Simulation summary

crystal  system  functional  remark  highest temperature of the ALD window (scanned from 50 to 400 °C) [°C]
ABC-type thermal ALD of Rh on Rh(111) (A = Rh(acac)3, B = NH3, C = H2)  doses: 10 Pa for 2 s then 100 Pa for 10 s then 100 Pa for 10 s, with 5 s purges, acac: acetylacetonate  a mean-field microkinetic model on r2SCAN+rVV10//rev-vdW-DF2 (worse than guessing on published processes)  this model missed its lab check; the model has no sink for the precursor's carbon, so any that stays limits growth; no sign that the precursor is stable; the slab's lower magnetic state isn't used  400
ruthenium thermal ALD on the Ru(0001) surface by alternating Ru(CH2CHCHCH2)(CO)3 and O2 pulses  doses: 10 Pa for 2 s then 100 Pa for 10 s, with 5 s purges  a mean-field microkinetic model on r2SCAN+rVV10//rev-vdW-DF2 (worse than guessing on published processes)  this model missed its lab check; the precursor already loosens a ligand as it lands; the model has no sink for the precursor's carbon, so any that stays limits growth; no sign that the precursor is stable  400
Ir growth on Ir(111) by thermal ALD with the Ir(C2H4)2(acac)–O3–H2 pulsing sequence  doses: 10 Pa for 2 s then 100 Pa for 10 s then 100 Pa for 10 s, with 5 s purges, acac: acetylacetonate  a mean-field microkinetic model on optB88-vdW//rev-vdW-DF2 (worse than guessing on published processes)  this model missed its lab check; the model has no sink for the precursor's carbon, so any that stays limits growth; no sign that the precursor is stable; near this end, the outcome rests on a by-product's vapour pressure, which is very unsure  325